Formula & Space group & Case & measured & Method & Remark & Result \\
\hline
Ga$_{2}$PSb & P3m1, trigonal & - & - & DFT-HSE06 & - & calculated E$_{gap}$ 0.00 eV \\
CdGeN$_{2}$ & P3m1, trigonal & aluminum replacing germanium (AlGe), +1% biaxial strain in the (0001) plane (indexed on the ordered cell), 25% Al doping & - & AM05 & - & electronic DOS in a window of about ±0.4 eV centered on the Fermi energy 0.229 states/eV per atom \\
HfZrGe$_{2}$O$_{8}$ & I$\bar{4}$, tetragonal & neutral germanium vacancy (VGe) (site 1 of 2), 24 atoms/cell & - & DFT-PBE & - & total magnetization of the cell 4 μ_B; highest spin magnetic moment among all atomic sites 0.795 μ_B \\
SrMnSbF & P4/nmm, tetragonal & iron replacing manganese (FeMn), 1 out of 8 & - & PBE+U & - & total magnetization of the cell 1 μ_B; highest spin magnetic moment among all atomic sites 4.518 μ_B \\
Ge$_{7}$C & Cm, monoclinic & - & - & DFT-PBEsol & - & formation enthalpy 0.27 eV per atom \\
α-SnO & P4/nmm, tetragonal & - & formation enthalpy -68.4 kcal/mol, or -1.48 eV/atom (single crystal, 298 K) & r2SCAN+D3(BJ) & - & formation enthalpy -1.43 eV per atom \\
Ga2Al3As5 & R3m & (11-20) surface, 4.1 Å film & - & DFT-PBEsol & - & E$_{vac}$ − E$_{CBM}$ 3.57 eV \\
ZrGe$_{2}$(001) surface & Cmcm, orthorhombic & 3.8 Å thin film & - & DFT-PBE & doubtful: it includes the strain energy of another functional's geometry & surface energy σ 1.25 J m⁻² \\
TaFe$_{3}$ & Fm$\bar{3}$m, cubic & - & - & PET-OMat-S (machine-learned potential) & - & formation enthalpy -0.10 eV per atom \\
In$_{2}$Ge$_{2}$O$_{7}$ & Fd$\bar{3}$m, cubic & - & In2Ge2O7 (C2/m): band gap 4.43 eV & HSE06@PBE & - & calculated largest gap near E$_{F}$ 3.007 eV; calculated E$_{gap}$ (HOMO-LUMO) 3.007 eV \\
HfTe$_{2}$ & - & neutral tellurium vacancy (VTe) in a sheet, 36 atoms/cell & - & DFT-PBEsol & - & E$_{vac}$ − E$_{F}$ 4.65 eV \\
BiSbTe$_{2}$Se & R3m, rhombohedral & isolated sheet, 2L & - & PBE+D3(BJ) & - & calculated lowest direct band-gap energy E$_{dir}$ 0.477 eV \\
FeCo$_{2}$Ni$_{3}$ & C2/m, monoclinic & - & - & PET-OMat-S (machine-learned potential) & - & volume per atom 10.9 Å3/atom \\
PrYH6 & P4/mmm & - & - & DFT-PBE & doubtful & electronic DOS in a window of about ±0.4 eV centered on the Fermi energy 0.523 states/eV per atom; spin polarization around the Fermi energy 95.54 % \\
WP & P$\bar{6}$m2, hexagonal & - & - & WC & - & electronic DOS in a window of about ±0.4 eV centered on the Fermi energy 0.385 states/eV per atom \\
Li$_{6}$GeMoO$_{8}$ & P2, monoclinic & fluorine replacing oxygen (FO) (next to 5 Li and 1 Mo), 12.5% F doping & - & HSE06@PBE & doubtful & calculated largest gap near E$_{F}$ 2.207 eV \\